First-principles data

orthorhombic La4Au3Li in Pmm2 / r2SCAN / formation energy: -0.6 eV/atom
Ti2Ga3 in Cmcm / PBEsol / formation energy: -0.4 eV/atom